First-principles data

We ran r2SCAN+rVV10 on CHF3 on clean GaAs(110) (molecular adsorption, coverage 0.74 nm⁻²) and found that its E_def,surf is 0.01 eV, its deformation energy of the adsorbate is 0.01 eV, its E_int between the deformed adsorbate and surface is -0.32 eV, its non-local dispersion part of the adsorption energy is -0.15 eV, its change in vibrational zero-point energy (ZPE) due to adsorption is 0.01 eV and its maximum adsorbate vibrational wavenumber (harmonic approximation) is 3121 cm⁻¹.
We ran ωB97M-V/SMD//B3LYP-D4 on HCl-induced splitting of AlCl2(H2O)-PH2 (AlP model cluster) at its Al–P bond under aqueous conditions (3 additional explicit water molecules, 1 M preassociated etchant, incoming ligand binds to the metal first) (remark: this method missed its lab check; includes the metal's uptake of water; the metal may hold too few waters) and found that its relative Gibbs energy of the post-reaction complex (25 °C, separated reactants as zero) is -93.2 kJ mol⁻¹.
When Mn at the Ru(0001)/N-terminated WC-type TaN(0001) coincidence interface (solute coverage 1 atom per 1.01 nm², 16:13 coincidence cell, 13.9° rotation, TaN strained 2.2% and 2.2%) is calculated with r2SCAN (remark: this method missed its lab check; an idealized interface, with no sites tried inside the TaN; the fracture surfaces are metastable), the Δ(2γ_int) per solute atom in the Rice-Wang model, solute on the TaN fracture surface (negative = embrittling) is -0.38 eV and the change in Griffith work of interfacial separation due to the solute, per unit area, solute on the TaN free surface after cleavage is -0.06 J/m^2.
We ran PBEsol ΔSCF on r2SCAN+rVV10 geometries on a surface Ti atom (bonded to 5 N, and to Cl of the adsorbate; 0.1 Å above the adsorbate-free surface's top heavy atom; one of 2 alike) beside the adsorbed product of the step TiCl3* → TiCl2* + Cl* (earlier: TiCl4 dissociates at its bond to Cl) on clean TiN(100) slab (surface coverage 0.86 nm⁻²) (remark: its lab check passed, but had no case like this; its calibration, in a metal, may not carry over; the product may have lower forms) and found that its Ti 2p3/2 core-level binding energy (CLBE, Fermi-level reference, aligned to one measured peak) is 455.24 eV.
We ran PBEsol on a 2-atom W cluster on Ge(100)-(2×1), with one H on each dimer atom (lowest form found, including any reaction with the surface) (remark: the same calculation in r2SCAN+rVV10 missed its lab check; an atom lies within the surface; includes the cost of raising sunken adatoms to the surface; it reacts with the surface, and a lower structure may well be missing) and found that its energy per atom to break the cluster up completely into isolated adatoms on the surface is 0.28 eV.
We ran PBEsol on HSE06+D3(BJ) geometries on an O vacancy (charge +2; 4.2 Å into the amorphous HfO2 from the interface; nearest its centre are O at 1.8 Å, Hf at 2.3 Å and Hf at 2.4 Å) in a stack of non-crystalline HfO2 on top of a single MoS2 monolayer (remark: atoms' shifts narrowly missed their lab check; one small model of the interface) and found that its defect-induced initial-state O 1s core-level shift for one atom 1.8 Å from the defect center is 1.02 eV, its defect-induced initial-state Hf 4f core-level shift for one atom 2.3 Å from the defect center is 0.48 eV, its defect-induced initial-state Hf 4f core-level shift for one atom 2.4 Å from the defect center is 0.53 eV, its initial-state O 1s core-electron binding energy shift (ΔCEBE) induced by the defect on one atom lying 2.4 Å from its centre, the lower in value of 2 classes at that radius is 0.51 eV, its defect-induced initial-state O 1s binding-energy shift for one atom 2.4 Å from the defect center (higher-valued of 2 site types at that distance) is 0.83 eV and its defect-induced initial-state Hf 4f core-level shift for one atom 2.5 Å from the defect center is 0.73 eV.
When O transfer to the surface (WOF4* → WF4* + O*) on the Si-terminated (112) slab of tetragonal WSi2 with a preadsorbed I layer of 5.6 atoms nm⁻² (lateral cell area: 1.24 nm²) is calculated with optB88-vdW//rev-vdW-DF2 (remark: the same calculation in rev-vdW-DF2 missed its lab check on clean surfaces' barriers; the layer has a lower arrangement that the search missed; the surface itself rearranges; the layer rearranges into a higher form than its reference, and a lower one may exist; may include a further rebuilding of the surface; DFT didn't follow the whole path), the Ea,app (from the gas-phase reactant) is 1.94 eV.
When a surface O atom (bonded to 3 La, and to Si of the adsorbate; 0.1 Å below the adsorbate-free surface's top heavy atom) beside reacted SiMe3Cl (split into C3H9Si (on O) and Cl (on La)) on hydroxylated hexagonal La2O3(0001) (10.0 OH/nm²) (surface coverage 0.83 nm⁻²) is calculated with r2SCAN ΔSCF on r2SCAN+rVV10 geometries (remark: its lab check passed, but had no case like this; one of several forms of this termination; the surface is metastable, as it has a lower form; the substrate's O line converged slowly; other products may be lower; a little less sure, as it converged slowly), the O 1s CLS relative to the substrate component is 1.69 eV and the final-state contribution to the O 1s core-level shift relative to the substrate peak is 0.89 eV.
When an ordered monolayer of the carboxylic acid C13H26O2 (R-COOH → RCOO* + ½ H2, R = dodecyl) on bare Pt(111) (3.75 molecules per nm², 1 per cell) is calculated with rev-vdW-DF2, the no. of gauche bonds in tails is 0 per cell, the average number of bonds formed with the substrate is 2 per molecule and the mean bond length between adsorbate O and surface Pt is 2.12 Å.
We ran optB86b-vdW on r2SCAN geometries on Pd diffusion via vacancies in TiTaN2 (No. 141) (atomically ordered alloy, impurity substituting for nitrogen and paired with a vacant nitrogen site) (remark: not checked against measurements) and found that its impurity–vacancy binding energy (positive if attractive) is 0.51 eV.
We ran r2SCAN molecular dynamics on the recoil ejection of Cl from the surface of initially bare Mo(110), then modified (added Cl: 4.8 per nm²) (kick along the outward normal to the Cl atom, which has 3 Cl-Mo bonds to the surface and lies 0.01 Å below the highest atom, 0.84 nm² cell at 0 K) (remark: not checked against measurements) and found that its estimated outward kinetic energy of the ejected Cl atom after a recoil of 4.749 eV is 0.15 eV and its estimated outward kinetic energy of the ejected Cl atom after a recoil of 6.587 eV is 2.02 eV.
When an O atom (bonded to 1 Ga and 2 Zn; 3.18 Å from the defect) at an O vacancy (charge 0; the missing O was bonded to 3 Ga; nearest metals Ga at 1.4 Å, Ga at 1.9 Å, Ga at 2.7 Å, Zn at 3.2 Å and Ga at 3.5 Å) in amorphous ternary oxide containing gallium and zinc in a mole ratio of 2 to 1 is calculated with r2SCAN (remark: such values missed their lab check; a learned potential made the glass), the ¹⁷O C_Q is 4.96 MHz and the EFG tensor asymmetry is 0.67.
We ran r2SCAN on a Zn atom (neighbours O at 1.97, 2.07 and 2.08 Å; nearest metal Ga at 2.85 Å; 3.69 Å from the defect) with the most spin in its sphere at an O vacancy holding one H (charge 0; as H on metal; the missing O was bonded to 1 Ga and 3 Zn; nearest metals Ga at 1.7 Å, Zn at 2.0 Å, Zn at 2.8 Å, Zn at 3.1 Å and Ga at 3.5 Å) in amorphous ternary oxide containing gallium and zinc in a mole ratio of 1 to 2 (remark: a learned potential made the glass; the structure isn't a minimum in HSE06; it may ionize in a larger cell; this form is never the stable one in HSE06) and found that its Ns↑ − Ns↓ in the atom's PAW sphere is 0.148 electrons, its atomic p spin population (PAW sphere) is 0.060 electrons and its nd↑ − nd↓ in the atom's PAW sphere is -0.012 electrons.
When the gas-phase oxidative addition Rh(hfac)(CO)2 + SiH2Cl2 → Rh(SiH2Cl)(hfac)Cl(CO)2 (hfac: hexafluoroacetylacetonate) is calculated with ωB97X-D3(BJ), the Hirshfeld stockholder charge of the first reactant's rhodium atom is 0.25 e, the length of the silicon–chlorine bond that reacts in the second reactant is 2.04 Å, the Mayer bond index for the Si-Cl bond that reacts in the second reactant is 1.18 and the Hirshfeld charge on Si in the second reactant is 0.35 e.
When the gas-phase reaction In(guan) → In + guan (guan: N,N'-diisopropyl-2-dimethylamidoguanidinato) is calculated with a collision-limit estimate on CCSD(T)//PBE0-D3(BJ) (remark: not checked against measurements; spin-orbit coupling is treated only roughly; the program warned about an electronic state), the upper limit of log10 k∞ (k∞ in s⁻¹) at 200 °C is -18.4, the upper limit of log10 k∞ (k∞ in s⁻¹) at 300 °C is -12.3 and the upper limit of log10 k∞ (k∞ in s⁻¹) at 400 °C is -7.9.
When In_Al near the a-Al2O3/a-InGa3Zn2O8 interface (0.0 Å into the amorphous InGa3Zn2O8 from interface 2, at a site bonded to 4 O, Fermi level at the VBM of amorphous InGa3Zn2O8, against tetragonal In and fcc Al) is calculated with HISS (remark: one site in one model; not converged with the cell's size; a hybrid's energy for a metal is a doubtful reference; not checked against measurements), the formation energy for a defect charge of +2 is 1.22 eV.